Computed values

Si(100)-(2×1):H with one H bonded to each Si of every dimer, band of the C-H stretch of CH2 bonded to C and N (the higher in wavenumber of 2 such; 2 modes per cell) at the reacting site after the step Si-H* + Hf(NEtMe)4 → Si-Hf(NEtMe)3* + HNEtMe, 1.2 nm² cell; rev-vdW-DF2 (remark: the product may have lower forms); harmonic wavenumber (intensity-weighted mean) 2959 cm-1